Computed values

Task: estimate the DFT (r2SCAN) result for a Cu-for-Si substitution in HP3-SiS2 (substitution level 1/8).
Answer: total magnetic moment per cell 1.003 Bohr magnetons and maximum local spin moment 0.161 Bohr magnetons

Q: What does DFT (r2SCAN) give for a neutral Mn-on-Ni antisite defect (site 2 of 3) in MnFe5Pd3Ni3 in #8 (pure-element reservoirs, 36-atom supercell)?
A: The E_form is 0.6 eV.

Task: estimate the hybrid DFT (HSE06) result for a Pb-for-Sn substitution in Pt9ZnSn2 in #123 (substitution level 1/8) (remark: doubtful: it includes the strain energy of another functional's geometry).
Answer: energy of substitution 1.2 eV

Task: estimate the MEAM (force field) result for the (001) surface of Pd6Al5 in Immm (6.4 Å film).
Answer: surface energy γ 1.0 J m⁻²

Q: What does DFT-LDA give for the (001) surface plane of LiCl in #136 (film 11.8 angstroms in thickness)?
A: The computed band gap is 5.5 eV.
As measured, bulk LiCl (NaCl structure, Fm-3m) has a band gap of 9.4 eV.

Q: What does r²SCAN-L give for a Sn-for-Al substitution (site 1 of 3) in ordered Ga0.5Al0.5P0.5Sb0.5 in #6 (substitution level 1/12) (remark: doubtful: it includes the strain energy of another functional's geometry)?
A: The energy of substitution is 1.8 eV.

Task: estimate the hybrid DFT (HSE06) result for a S-for-As substitution (site 2 of 4) in Al3B3As4Sb2 in #156 (substitution level 1/12).
Answer: computed E_gap (HOMO-LUMO) 0.000 eV, total magnetic moment per cell 1 Bohr magnetons and maximum local spin moment 0.179 Bohr magnetons

Task: estimate the DFT (PBEsol) result for a neutral In-on-Pd antisite defect (site 4 of 5) in MgPd14In in #123 (32 atoms/cell).
Answer: D(E) averaged from about 0.4 eV below to about 0.4 eV above EF 1.098 states/eV per atom

Q: What does DFT-LDA give for the (010) surface plane of Fe3B in #62 (film 6.5 angstroms in thickness)?
A: The net spin moment is 1.5 μ_B/atom.

Q: What does DFT (r2SCAN) give for the (010) surface plane of PbSn2Te3 in #71 (film 12.7 angstroms in thickness)?
A: The computed minimum vertical band gap is 0.866 eV.

Task: estimate the HSE06+D3 result for an ultrathin sheet of GaSBr in #31 (thickness of 2 layers).
Answer: IP 7.5 eV

Q: What does DFT (r2SCAN) give for a neutral Ge monovacancy (10-fold site) in LaNi6Ge4 in #187 (33 atoms/cell)?
A: The D(E) averaged from about 0.4 eV below to about 0.4 eV above EF is 0.597 states/eV per atom.

Task: estimate the r²SCAN+rVV10 result for a neutral Mo-on-Te antisite defect in TaMoS3Te in #44 (24 atoms/cell) (remark: doubtful: the cell, or its vacuum, may be too small for this result).
Answer: largest displacement of a host atom 0.947 Å

Task: estimate the DFT (r2SCAN) result for In4AlP2As3 in Cm.
Answer: CBM effective mass 0.06 mₑ

Q: What does r²SCAN+rVV10 give for a neutral Mg vacancy in MgVCo2 in P4/mmm (32-atom cell, from the pure elements) (remark: doubtful: it includes the strain energy of another functional's geometry)?
A: The E_form is 2.8 eV.

Q: What does hybrid DFT (HSE06) give for a Hf-for-Ta substitution in TiTa2 in #139 (substitution level 1/18) (remark: doubtful: it includes the strain energy of another functional's geometry)?
A: The energy of substitution is 0.1 eV.

Task: estimate the hybrid DFT (HSE06) result for a S-for-O substitution in Na3WO4Cl in #129 (substitution level 1/16).
Answer: computed largest energy gap near the Fermi level 4.996 eV and computed E_gap (HOMO-LUMO) 4.996 eV

Task: estimate the optPBE-vdW result for orthorhombic perovskite MgTiO3 in #62.
Answer: CBM effective mass 0.93 mₑ

Task: estimate the hybrid DFT (HSE06) result for the (110) surface plane of In2GeTe in #122 (film 4.5 angstroms in thickness).
Answer: IP 5.3 eV

Task: estimate the DFT (PBEsol) result for the (11-20) surface plane of CsTlTe in #156 (film 12.4 angstroms in thickness).
Answer: IP 3.8 eV

Q: What does evGW@r²SCAN give for ordered AlAs0.375P0.125Sb0.5 in #5?
A: The computed band gap is 1.8 eV.

Task: estimate the DFT (r2SCAN) result for NiZnAl4 in #141.
Answer: length of lattice vector a 5.800 Å, unit cell dimension c 11.41 Å, theoretical density 4.013 g/cc, average nearest-neighbor distance 2.459 Å and shortest interatomic distance 2.439 Å

Q: What does DFT (r2SCAN) give for a Ga-for-Al substitution (next to 6 Rh and 2 Ru) in RuRh5Al6 in #71 (substitution level 1/12)?
A: The D(E) averaged from about 0.4 eV below to about 0.4 eV above EF is 0.167 states/eV per atom.

Task: estimate the hybrid DFT (HSE06) result for a Li-for-Pd substitution (next to 11 Ag and 1 Pd) in Pd3Ag13 in #38 (substitution level 1/6) (remark: doubtful: it includes the strain energy of another functional's geometry).
Answer: energy of substitution -0.1 eV

Q: What does DFT (r2SCAN) give for a Nb-for-Sc substitution (site 1 of 2) in Sc2S3 in #70 (substitution level 1/16)?
A: The length of lattice vector a is 7.409 Å, the cell length b is 10.40 Å, the unit cell dimension c is 22.00 Å, the average distance from the dopant site to its 6 nearest neighbors is 2.550 Å and the relative variation of the volume per atom is -0.754 %.

Task: estimate the PBEsol+D3(BJ) result for a Ba-for-Rb substitution in ordered Rb0.5K0.5Cl in #225 (substitution level 1/8).
Answer: computed largest energy gap near the Fermi level 4.650 eV and computed E_gap (HOMO-LUMO) 0.000 eV

Task: estimate the DFT (PBEsol) result for Nb2Pt2Ag3Pd5 in #8.
Answer: average volume per atom 15 Å^3/atom

Q: What does mBEEF give for a neutral Cl vacancy (8-fold site) in Gd2NCl3 in Pbcn (24-atom cell)?
A: The maximum local spin moment is 6.895 Bohr magnetons.

Task: estimate the DFT (r2SCAN) result for Sr3Ag2Fe2O5S2 in #139 (remark: not the ground state).
Answer: D(E) averaged from about 0.4 eV below to about 0.4 eV above EF 0.164 states/eV per atom, spin polarisation in the vicinity of the Fermi level -62.14 % and maximum local spin moment 3.814 Bohr magnetons

Task: estimate the DFT (PBEsol) result for SrVP2O8 in #12.
Answer: maximum local spin moment 0.829 Bohr magnetons

Task: estimate the HISS result for the (100) surface of Pt2Ni2Cu5Al in C2 (6.3 Å film).
Answer: D(E) averaged from about 0.2 eV below to about 0.2 eV above EF 0.247 states/eV per atom

Q: What does DFT (r2SCAN) give for YScRhNi in F-43m?
A: The length of lattice vector a is 6.593 Å.